Cd₂SnGeAs₄ (I-42m), neutral missing tin atom, cell size N_atoms = 32
functional: PBEsol
density of states within about 0.4 eV of the Fermi level: 0.371 states/eV per atom